First-principles data

crystal	space group	system	theory	remark	result
amorphous oxide of Ga and Zn in the atomic ratio 1:1	-	Zn atom (bonded to 4 O; 3.71 Å from the defect) at an O vacancy with one H 2.2 Å away (charge -1; as H on metal; the missing O was bonded to 1 Ga and 3 Zn; the metals nearest to the vacant site are Zn at 1.5 Å, Zn at 1.9 Å, Zn at 2.1 Å, Ga at 2.3 Å and Ga at 3.4 Å)	r2SCAN	not checked against measurements; a learned potential made the glass; the structure isn't a minimum in HSE06; metals trap two of the electrons; without the cell's charged background, about 0.2 eV higher per unit of positive charge; with the core hole its sign may differ	Zn 1s XPS binding energy shift (initial-state approximation) referenced to the mean of all Zn sites in the defect-free film 0.13 eV; initial-state ΔBE(Zn 1s) vs. the same atom without the defect -0.07 eV
NiSi (nickel monosilicide)	No. 62	Sb at an interstitial site	optB86b-vdW on r²SCAN geometries	not checked against measurements; it pushes an atom of Si off its site	Sb defect formation energy (reference: elemental bulk Sb) 4.57 eV